{"formula": "WSTe", "case": "neutral W vacancy (12-fold site) in a sheet, 36-atom cell", "xc": "DFT-LDA", "ionization potential [eV]": 5.1}
{"formula": "LiZnCl3", "sg": "C2/m", "case": "sheet, 1 layer", "xc": "rVV10", "ionization potential [eV]": 8.0}
{"formula": "In2BaTe4", "sg": "I422", "case": "(100) facet, d_slab = 16.9 Å", "xc": "HLE17", "ionization potential [eV]": 6.7}
{"formula": "BaGeP2", "sg": "I-42d", "case": "(110) facet, d_slab = 20.3 Å", "xc": "r2SCAN meta-GGA", "ionization potential [eV]": 3.8}